Computed values

formula, case, theory, remark, result
a-In-Ga-Zn-O (In:Ga:Zn = 3:2:1) containing an H_i defect, "Fermi level at the conduction band edge, relative to ½H2", HISS, "a learned potential made the glass; not checked against measurements; some of its traps are shallow in r2SCAN, and may ionise in a larger cell", "std. dev. of formation energy over sites, q = -1 0.43 eV"
amorphous InGaZnO_x (In/Ga/Zn molar ratio 1/3/2), "O atom (bonded to 2 Ga and 1 Zn; 2.91 Å from the defect) at interstitial H (charge -1; as H on metal; nearest metals Ga at 1.6 Å, Zn at 2.0 Å, Ga at 2.6 Å, Ga at 2.9 Å and Ga at 3.0 Å)", LAK on r2SCAN geometries, such values missed their lab check; a learned potential made the glass; usually not the lowest form at this charge, NQCC C_Q for ¹⁷O 5.59 MHz
zirconium at the Σ5 (001) twist grain boundary in face-centered cubic rhodium, solute concentration at the boundary of 1 atom/0.72 nm², RPBE, the same calculation in r2SCAN missed its lab check, "solute binding energy at the most stable site relative to a substitutional site in bulk Rh, negative if bound -0.50 eV"
O vacancy near the interface of amorphous Al2O3 on bixbyite In2O3(001), "7.2 Å into the bixbyite In2O3 from interface 2, total charge 0, reaction: the O vacancy + H2 → 2 H on its cations", r2SCAN+rVV10 + transition-state theory with a kT/h prefactor, one path at one site in one model; an end point may not be fully relaxed; not checked against measurements, "log10 of the reverse-reaction rate per second with zero-point vibrational energy correction, 125 °C -2.0; log10 of the reverse-reaction rate per second with zero-point vibrational energy correction, 400 °C 4.3"
amorphous InGaZnO4 of low density (4.75 g/cm³), "O atom (neighbours Ga at 1.88 Å (which has 4 O), Ga at 1.91 Å (4 O), In at 2.29 Å (5 O); 2.28 Å from the defect) at an O vacancy (charge +2; the missing O was bonded to 2 In and 1 Ga; nearest metals In at 1.9 Å, In at 2.5 Å, Ga at 2.7 Å, Ga at 3.4 Å and In at 3.8 Å)", LAK on r2SCAN geometries, such values missed their lab check; a learned potential made the glass, NQCC C_Q for ¹⁷O 6.34 MHz; asymmetry parameter η of the electric field gradient tensor 0.58
Zn on W's site in amorphous WN, mean over sites, r²SCAN, not checked against measurements; a learned potential made the glass, substitutional defect formation energy (bulk Zn and bulk W reservoirs) 0.93 eV
Σ5 (310)[001] symmetric tilt grain boundary in CsCl-type IrAl containing interstitial N, solute concentration at the boundary of 1 atom/0.85 nm², RPBE, not checked against measurements, "E_seg,min (bulk interstitial reference in IrAl, negative = bound) -2.53 eV"
the gas-phase reaction Sc(MeCp)3 → Sc(MeCp)2 + MeCp, -, ωB97M-V//PBE0-D3(BJ), not checked against measurements, Δ_rH(298 K) 290.4 kJ mol⁻¹